DFT results

According to r2SCAN, BaZn2Si2 (I4/mmm) has an unscreened plasma frequency ω_p from the r²SCAN functional of 3.90 eV, a r2SCAN square-wire resistivity ρ (w = 8 nm, T = 300 K) of 53.0 μΩ·cm, an electrical resistivity due to phonon scattering at 77 K, calculated with Ziman's formula and the r2SCAN functional of 3.37 μΩ·cm, a temperature coefficient of resistivity (TCR) due to electron-phonon scattering at 300 K, calculated with r2SCAN of 0.37 % per K, a r2SCAN Drude scattering time τ at 300 K of 13.8 fs and a r2SCAN electrical resistivity anisotropy ratio (max/min) of 1.59. According to PBEsol, Sr2ThS3 (P-3m1) has a heat of formation of -2.0 eV atom⁻¹. At the HSE06 level, TlSn2F7 (P312) shows a theoretical smallest valence-to-conduction band separation at the same k-point of 3.62 eV. At the r2SCAN+rVV10 level, Cs2GeCl4 (Pnma) shows a heat of formation of -1.8 eV atom⁻¹.